Compound & Space group & System & Theory & Remark & Result & experiment \\
\hline
barium mercury titanium oxide (BaHg$_3$Ti$_4$O$_{12}$) & Im-3 & - & r2SCANh & - & formation enthalpy -2.43 eV/atom & - \\
scandium palladium silicide (Sc$_2$PdSi$_3$) & P6$_3$/mmc & - & DFT-r2SCAN & - & magnetic moment per atom 0.00 μB per atom & - \\
spinel Rh$_2$MgO$_4$ & - & temperature: 300 & DFT-r2SCAN & - & κ$_L$ along c at 300 K (r2SCAN-BTE) 55.74 W m-1 K-1; κ$_{lat}$/α$_{linear}$ (r2SCAN, 300 K) 12.28 MW/m & - \\
Bi$_4$Sc$_3$ThLa$_2$Sb$_2$ (10-1) & C2/m & - & DFT-r2SCAN & - & workfunction 3.67 eV & - \\
potassium zinc telluride (K$_2$ZnTe$_2$) & Ibam & - & r2SCAN+rVV10 & - & magnetic moment per atom 0.00 μB per atom & - \\
gold tantalum oxide (AuTa$_3$O$_8$) & P-1 & - & DFT-r2SCAN & - & ρ 8.50 g cm⁻³; E$_{coh}$ 6.83 eV/atom & - \\
cesium nickel indium oxide (Cs$_2$NiInO$_4$) & Cmc2$_1$ & - & r2SCAN+U & - & incompressibility 38 GPa & - \\
Be2B2O5 & Cmc21 & temperature: 300 & Boltzmann equation in PET-MAD, on a structure that the potential relaxed and DFT didn't & - & ratio of coherences' conductivity κ$_C$ to total lattice thermal conductivity at 300 K (Boltzmann equation, machine-learned force field) 0.72 %; τ$_{4ph}$⁻¹/τ$_{tot}$⁻¹ for heat-carrying phonons at T = 300 K (machine-learned potential, Boltzmann equation) 2.1 %; phonon MFP at 50% of cumulative κ$_L$ at 300 K from the Boltzmann transport equation with an MLIP 120.5 nm; BTE-calculated a-axis lattice thermal conductivity κ$_L$ at T = 300 K using a machine learning potential (MLP) 47.83 W m-1 K-1; lattice contribution to the thermal conductivity along b at 300 K (Boltzmann transport, ML interatomic potential) 59.41 W m-1 K-1; lattice contribution to the c-axis thermal conductivity at 300 K from Boltzmann transport theory with a machine learning potential (MLP) 80.71 W m-1 K-1 & - \\
cadmium aluminum telluride (Cd$_2$Al$_2$Te$_5$) & C2 & - & r2SCAN+rVV10 & - & magnetic moment per atom 0.00 μB per atom & - \\
MgHg2CdSe4 & I-42m & - & strained cells' levels (r2SCAN, without spin-orbit coupling) & - & conduction-band deformation potential 3.8 eV & - \\
monoclinic WY$_2$O$_6$ & - & - & the Bethe-Salpeter equation (on r2SCAN's bands) & - & lowest singlet exciton binding energy from the Bethe–Salpeter equation 1.253 eV; exciton singlet–triplet splitting 365.1 meV; oscillator strength of the first bright exciton along its strongest polarization direction 1.0 per nm³; total oscillator strength f$_{tot}$ of the first bright exciton 0.35 per nm³; energy difference ΔE between the first non-dark singlet state and the lowest singlet state 8 meV; splitting between the lowest singlet and the lowest bright exciton 319 meV & - \\
NbFeSb & F-43m & - & DFT-r2SCAN & - & formation enthalpy -0.26 eV/atom & - \\
Cd$_4$Sb$_4$AsP$_3$ & C2 & temperature: 600, doping: 19 & DFT-r2SCAN & - & n-type complexity factor N$_v$*K* at 600 K and n = 10¹⁹ cm⁻³ 1.9; peak σS² along the most favorable axis relative to σS² along the least favorable axis at equal n-type doping (600 K) 6.7; hole Fermi-surface complexity factor (carrier density 10¹⁹ cm⁻³, T = 600 K) 1.6; ratio of the maximum p-type power factor along the best axis to the worst-axis power factor at the same carrier concentration and 600 K 1.8 & - \\
3R-MoS2 & R3m & - & r2SCAN with the gap of HSE06, with independent particles & - & extinction coefficient k of the film at 365 nm 2.31; refractive index n of the film at 365 nm 4.01 & - \\
ZnMgNBr & Pna2$_1$ & - & DFT-r2SCAN & - & ρ 3.98 g cm⁻³; E$_{hull}$ (compound itself excluded from the hull) 30 meV atom⁻¹; E$_{coh}$ 3.20 eV/atom & - \\
copper zinc gallium telluride (CuZn$_2$GaTe$_4$) & I-4 & (102) facet & DFT-r2SCAN & - & E$_{surf}$ 0.35 J/m2 & - \\
nickel platinum oxide (NiPtO$_3$) & R-3 & temperature: 300 & r2SCAN+U & without scattering by spins & r2SCAN+U Boltzmann-transport lattice thermal conductivity κ$_l$ along the highest-κ direction at 300 K 30.01 W m-1 K-1; average lattice thermal conductivity of the isotopically pure crystal at 300 K (BTE, r2SCAN+U) 26.61 W m-1 K-1; BTE-calculated LTC along the a axis at 300 K using r2SCAN+U 30.01 W m-1 K-1; b-axis κ$_L$ at 300 K from the phonon BTE with r2SCAN+U 30.01 W m-1 K-1; phonon thermal conductivity in the c direction at 300 K from the BTE with r2SCAN+U force constants 18.76 W m-1 K-1 & - \\
TaK$_2$SbO$_6$ & R3 & - & DFT-r2SCAN & - & formation enthalpy -2.30 eV/atom & - \\
hafnium iron antimonide (HfFeSb) & F-43m & - & DFT-r2SCAN & - & formation enthalpy -0.33 eV/atom & - \\
scandium zirconium telluride (Sc$_6$ZrTe$_9$) & P-31m & wavelength: 633, thickness: 10 & DFT-r2SCAN & - & lowest plasma energy ħω_p over all polarisations 2.81 eV; ratio of the second-largest to the largest principal plasma energy 0.85; reflectance R at λ = 633 nm 26 %; plasmonic figure of merit −ε′/ε″ at 633 nm 0.00; lightness in CIE L*a*b* colour space 61; CIE a* -3 & - \\
Rb7Na6Cu30Au14 & P4/mmm & - & DFT-r2SCAN & - & average volume per atom 18.7 Å^3/atom & - \\
HfBeSi & P63/mmc & - & r2SCAN+rVV10, from the Fermi surface & - & average plasma frequency 2.82 eV & - \\
yttrium gold oxide (Y$_3$AuO) & Cmcm & - & DFT-r2SCAN & - & mean interband contribution to Im ε between 800 and 2500 nm 26.7; mean absorption cross section per unit volume of a small sphere in water at wavelengths from 700 to 1350 nm 6.3 μm² per μm³; mean absorption cross section per unit volume of a small sphere in water at wavelengths from 400 to 700 nm 28.9 μm² per μm³ & - \\
ScZrTc4 & P63mc & - & anisotropic Eliashberg theory in PBEsol & - & superconducting transition temperature from anisotropic Eliashberg theory 12.1 K & - \\
La$_2$Pb$_6$Ca$_7$Ge$_6$Si$_3$O$_{34}$ & P-6 & - & DFT-r2SCAN & - & average volume per atom 15.4 Å^3/atom & - \\
LiLuTi2O6 & Pmc21 & - & DFT-r2SCAN & - & average volume per atom 10.6 Å^3/atom & - \\
Ag (111) & - & - & DFT-r2SCAN & - & workfunction 4.41 eV & work function = 4.5 eV (single crystal, (111) face, 298 K, UPS secondary electron cutoff) \\
iron cobalt silicide (FeCo$_3$Si$_8$) & Pm-3m & - & DFT-r2SCAN & - & incompressibility 196 GPa & - \\
CeCmO$_4$ & R-3m & - & DFT-r2SCAN & the magnetic order is undecided & largest atom-resolved magnetic moment 5.87 Bohr magnetons; spontaneous magnetization 0.88 T; min(E$_{non}$-FM) − E$_{FM}$ 3 meV per magnetic atom & - \\
scandium silicide (ScSi) & I4$_1$/amd & spin-orbit: if heavy & phonons alone in r2SCAN, at 300 K & - & r2SCAN electron-phonon resistivity at 300 K, SOC-corrected where applicable 37.75 μΩ cm; conduction-electron mean free path at 300 K calculated with r2SCAN plus any correction for spin-orbit interaction 5.6 nm & - \\
FeSb2 & Pnnm & (101) surface & DFT-r2SCAN & - & E$_{surf}$ 0.74 J/m2 & - \\
holmium niobium oxide (HoNbO$_3$) & Ima2 & temperature: 300 & Boltzmann equation in PET-OMat, on a structure that the potential relaxed and DFT didn't & - & Tr(κ$_L$)/3 at 300 K (BTE, ML interatomic potential) 16.79 W m-1 K-1; κ$_L$ along the highest-κ$_L$ direction (BTE, MLIP, 300 K) 25.51 W m-1 K-1; MLIP-BTE phonon thermal conductivity at 300 K, minimised over all directions 5.10 W m-1 K-1; lattice thermal conductivity anisotropy ratio κ$_{max}$/κ$_{min}$ at 300 K (BTE, machine-learned potential) 5.01; direction-averaged LTC in the isotopically pure limit at 300 K (MLP-based phonon BTE) 16.81 W m-1 K-1; phonon ⟨Γ/ω⟩ at 300 K (MLIP, BTE) 0.84 % & - \\